Formula; Symmetry; Case; Functional; Remark; Result
the aqueous cleavage of the Ge-Si bond of GeH2(SiH3)-SiH3 (a cluster model of SiGe) by water; -; 3 further explicit waters, in pure water, direct path with no adduct; PBE0-D3(BJ)/SMD//B3LYP-D4; "this method missed its lab check; the change with temperature is unreliable; ωB97M-V's barriers for Ge and SiGe are far above those from measured etch rates"; "log10 of the Eyring rate per bond in s⁻¹ (80 °C, in pure water) -17.1; log10 of the Eyring rate per bond in s⁻¹ (160 °C, in pure water) -12.8"
TaN (tantalum(III) nitride); P6̄m2; WC-type, uniaxial tension along [0001], other stress components relaxed; DFT (r2SCAN); -; strain energy (at 15% tensile strain) 481.3 meV/atom
MoSi₂ (moly disilicide); I4/mmm; (112) cleavage, C11b structure, cleaved between layers 0.67 Å apart, both surfaces Si-terminated; r2SCAN+rVV10 on r2SCAN geometries; not checked against measurements; "relaxed work of separation (both faces together, in the 1×1 cell) 5.66 J/m²; rigid work of separation (both faces together, unrelaxed) 6.22 J/m²; peak traction (in rigid separation, estimated at r2SCAN's peak opening) 43.7 GPa"
hydroxylated bixbyite In2O3(111), with 3.4 bridging OH per nm²; -; "band of the bend of OH bonded to Hf and In (the higher in wavenumber of 2 such; one mode per cell) at the reacting site after the step O-H* + HfCl4 → O-HfCl3* + HCl, 1.8 nm² cell"; r2SCAN+rVV10; "such values missed their lab check in r2SCAN+rVV10; the product may have lower forms"; "harmonic wavenumber 834 cm-1; harmonic wavenumber with D in place of H 617 cm-1"
vapor-phase conversion of TiF₄ and Al(C₂H₅)₃ into Ti(C₂H₅)F₃ and Al(C₂H₅)₂F by exchange of ligands; -; -; ωB97X-D3(BJ); -; "Ti-C distance (new bond in the first product) 2.03 Å; Ti-C Mayer bond order (new bond in the first product) 1.10; Hirshfeld charge on the Ti in the first product 0.71 e; Al-F distance (new bond in the second product) 1.67 Å; Al-F Mayer bond order (new bond in the second product) 1.06; Hirshfeld charge on the Al in the second product 0.63 e"
substitutional N at the O site in a-InGaZnO with In:Ga:Zn = 5:1:3; -; O site, original bond lengths Zn–O 1.99 Å, In–O 2.08 Å, Zn–O 2.12 Å, In–O 2.19 Å, EF at the CBM, referenced to ½N₂ and ½O₂; DFT (r2SCAN); "a learned potential made the glass; not checked against measurements, and a related check on crystals missed; one site in one model; may include the glass's own relaxation"; "formation energy (charge +1) 4.85 eV; formation energy (charge -1) 4.19 eV"
clean C54-TiSi₂(001); -; "tetrakis(dimethylamido)hafnium adsorbed on a full inhibitor layer of butylphosphonic acid (bound by BuPO3H2 → PC4H10O3* + H*; 3.8 per nm²), less one molecule per cell,, surface cell area 1.57 nm²"; transition-state theory on rev-vdW-DF2//r2SCAN+rVV10; "not checked against measurements; the slab has a lower form; with estimated vibrations"; log10 of the rate constant of molecular desorption in s⁻¹ (150 °C) 12.0
amorphous In-Ga-Zn oxide (In:Ga:Zn = 3:1:1); -; metal atom (of those within 4 Å) whose 1s level changes most at interstitial H (charge +1); LAK ΔSCF on r2SCAN geometries; "not checked against measurements; a learned potential made the glass; without the cell's charged background, about 0.2 eV higher per unit of positive charge; some sites include a lasting rearrangement of the glass"; "core-level In 3d binding-energy shift (relative to its element's mean in the defect-free film, mean over 11 sites where that is In) 0.27 eV; core-level In 3d binding-energy shift (relative to its element's mean in the defect-free film, lowest of 11 sites where that is In) 0.06 eV; core-level In 3d binding-energy shift (relative to its element's mean in the defect-free film, highest of 11 sites where that is In) 0.55 eV; core-level In 3d binding-energy shift (relative to its element's mean in the defect-free film, mean over the 4 sites where it's bonded to 5 O) 0.40 eV; core-level In 3d binding-energy shift (relative to its element's mean in the defect-free film, mean over the 6 sites where it's bonded to 6 O) 0.17 eV"
an isolated pair of neutral Fe and Re atoms; -; lowest electronic state found, the interaction energy over the bare nuclei's repulsion; scalar-relativistic r2SCAN; "not checked against measurements; lacks spin-orbit coupling, which matters here"; "screening function (1.6 Å apart) 0.000122; screening function (1.8 Å apart) -2.56e-05; screening function (2 Å apart) -9.32e-05"
trimethylsilylated amorphous SiO₂ (2.1 OSi(CH3)3 nm⁻², 2.1 OH nm⁻²); -; etch step (*O)3Si(OH) + HF(g) → (*O)3SiF + H2O(g) (HF replacing OH), Si site with initial Si-O bond lengths of 1.60, 1.61, 1.62 and 1.65 Å, cleavage of the 1.62 Å bond, 1.45 nm² surface cell; RPBE//r2SCAN+rVV10; "not checked against measurements; one patch of a glass that a learned potential made; one site of one small amorphous model"; "adsorption energy before reaction (negative if bound) -0.16 eV; reaction energy (from the separated reactants to the separated products) -0.23 eV; reaction energy (from the separated reactants to the adsorbed products, before desorption) -0.40 eV; desorption energy of the gaseous product 0.17 eV"
2L MoSe₂ (R-type, AbA BcB → AbA CaC sliding); -; vertical pressure Pz = 0.5 GPa, site labels in bottom-up order, uppercase anions; rev-vdW-DF2; "not checked against measurements; sensitive to the choice of valence shells"; "sliding barrier 20.86 meV per unit cell; sliding barrier per area 2.220 meV/Å²; peak interlayer shear stress 590 MPa"
atomic hydrogen on the bare NiAl(110) surface; -; coverage of 1.08 × 10¹⁴ cm⁻²; vdW-DF2; the same calculation in r2SCAN+rVV10 missed its lab check; "adsorption energy (negative if bound) -2.45 eV; adsorption energy (against half a free H2 molecule) 0.00 eV"
clean (100) surface of TiN; -; reaction SiH3(nBu) → SiH2(nBu)* + H* (SiH3(nBu) = butylsilane), surface cell area 1.16 nm²; rev-vdW-DF2//r2SCAN+rVV10; not checked against measurements; reaction energy (from the separated reactants to the adsorbed products) -0.31 eV
gas-phase reaction TaCl4(OMe) → TaHCl4 + HCHO; -; -; transition-state theory on ωB97M-V//PBE0-D3(BJ); "not checked against measurements; the saddle lies below the separated products"; "log10 of the high-pressure rate constant in s⁻¹ (200 °C) -10.7; log10 of the high-pressure rate constant in s⁻¹ (300 °C) -6.4; log10 of the high-pressure rate constant in s⁻¹ (400 °C) -3.4"
interstitial N₂ in a-InGaZnO with In:Ga:Zn = 5:1:6; -; EF at the conduction band minimum, N₂ gas reservoir, average for sites adjoining voids; DFT (r2SCAN); "a learned potential made the glass; not checked against measurements; without dispersion"; formation energy (charge 0) 1.07 eV
an 8-layer stack of WSe2 in AbA BcB CaC AbA BcB CaC AbA BcB stacking; -; sites lettered from the bottom, anions in capitals; r2SCAN+rVV10; -; spacing between the facing atomic planes of layers 7 and 8 (from the bottom) 3.281 Å
amorphous Si₂N₂O substrate exposing 1.7 NH₂, 3.4 OH and 3.4 NH sites per square nanometer; -; butanethiol adsorbed, surface cell area 1.18 nm²; transition-state theory on rev-vdW-DF2//r2SCAN+rVV10; "not checked against measurements; one patch of a glass that a learned potential made; the slab has a lower form"; "Arrhenius activation energy of molecular desorption (250 °C) 0.57 eV; log10 of the rate constant of molecular desorption in s⁻¹ (150 °C) 10.3; log10 of the rate constant of molecular desorption in s⁻¹ (250 °C) 11.6; log10 of the rate constant of molecular desorption in s⁻¹ (350 °C) 12.4; log10 of the rate constant of molecular desorption in s⁻¹ (450 °C) 13.0"
Si(100)-(2×1):H (one H on each dimer atom) after adsorbing 3.4 HCl per nm²; -; 1.18 nm² supercell; r2SCAN+rVV10; "a rebuilt layer, which a real surface needn't reach; from a provisional projection"; "mean H-Si ICOHP (added H bonded to 1 Si) -6.05 eV; mean H-Si bond order ICOBI (added H bonded to 1 Si) 0.92"
low-density a-InGaZnO₄ (ρ = 4.75 g/cm³); -; "In atom (bonded to 5 O; 3.49 Å from the defect) at an O vacancy holding one H (charge -1; as H on metal; the missing O was bonded to 2 In and 1 Ga; nearest metals Ga at 1.7 Å, In at 2.6 Å, Ga at 3.2 Å, Zn at 3.3 Å and In at 3.5 Å)"; HSE06 on r2SCAN geometries; "such values missed their lab check, which had only other elements; a learned potential made the glass; it may ionize in a larger cell; metals trap two of the electrons, and in HSE06 such forms are almost never as stable as charge +1"; quadrupole coupling C_Q of ¹¹⁵In -156 MHz
hydroxylated monoclinic ZrO2(-111), with 4.5 bridging OH per nm²; -; "surface Zr atom (bonded to 7 O and H, and to Si of the adsorbate; 1.2 Å below the adsorbate-free surface's top heavy atom) beside reacted SiH2I2 (split into SiH2 (on O and Zr), I (on Zr) and I (with no bond to the surface)), coverage 0.75 per nm²"; r2SCAN ΔSCF on r2SCAN+rVV10 geometries; "its lab check passed, but had no case like this; other products may be lower; less sure for a transition metal in a compound"; initial-state part of the Zr 3d5/2 shift (relative to the substrate's own line) 0.27 eV
Si₃₂P₄O₇₄ model of phosphosilicate glass with one phosphorus atom per eight silicon atoms; -; reaction P-O + H2 → P-H + H-O of one molecule with one P-O bond, at one 1.58 Å bond selected for low product energy, attacked P coordinated by 4 O, leaving O by 1 P and 1 Si, P–O–Si angle 147°; r2SCAN+rVV10; the glass is a bond-switching model; "zero-point correction to the energy of the molecule beside the bond before it reacts (relative to the free gas and the empty glass) 0.10 eV; zero-point correction to the reaction energy (from the free gas and the empty glass) 0.27 eV"
scission of surface-bound Al(CH₃)₂F into surface-bound Al(CH₃)F and CH₃ on Mo(111); -; -; RPBE//rev-vdW-DF2; the saddle has no imaginary mode on a rigid slab; "activation barrier from the adsorbed reactant 0.57 eV; energy of the transition state relative to the gas-phase reactant -1.40 eV"
nitrided SiO2 on 4H-SiC(11-20); -; "Si dangling bond (backed by two C and one N) (charge +1; 0.9 Å into the 4H-SiC from the interface; nearest its centre are Si at 0.0 Å, N at 1.7 Å and C at 1.8 Å) in a stack"; PBEsol on HSE06 geometries; "atoms' shifts narrowly missed their lab check; one small model of the interface"; "initial-state Si 2p binding-energy shift caused by the defect (one atom 0.0 Å from the defect's centre) 1.73 eV; initial-state N 1s binding-energy shift caused by the defect (one atom 1.7 Å from the defect's centre) 1.14 eV; initial-state C 1s binding-energy shift caused by the defect (mean over 2 atoms 1.8 Å from the defect's centre) 1.10 eV; initial-state Si 2p binding-energy shift caused by the defect (mean over 2 atoms 2.8 Å from the defect's centre) 0.73 eV; initial-state Si 2p binding-energy shift caused by the defect (one atom 2.9 Å from the defect's centre) 0.75 eV; initial-state Si 2p binding-energy shift caused by the defect (mean over 3 atoms 3.1 Å from the defect's centre, the lower in value of 2 sorts there) 0.54 eV"
NMe3 adsorbed on 4H-SiC(0001), with one OH on each top Si atom; -; coverage 1.02 per nm², intact; HSE06-D3//r2SCAN+rVV10; "not checked against measurements; an idealized termination"; adsorption energy (negative if bound) -0.57 eV